- hydroxylated monoclinic HfO2(-111), with 2.3 terminal OH and 2.3 bridging OH per nm², surface Hf atom (bonded to 5 O, and to O of the adsorbate; 1.5 Å below the adsorbate-free surface's top heavy atom) beside intact adsorbed HCHO, coverage 0.76 per nm²: r2SCAN on r2SCAN+rVV10 geometries (remark: a bond of the surface opens) Bader atomic charge q(Hf) in the electronic ground state 2.67 e, final-state partial charge on Hf from Bader analysis, including the charge of the core hole 2.83 e